Crystal, Space group, Method, Result
Co₅Ge₂Si₃, P2/m, GGA-PBEsol, mean atomic volume 11.1 Å³/atom
Hg₂NCl, P6₃/mmc, GLLB-SC, electron effective mass 0.35 m_e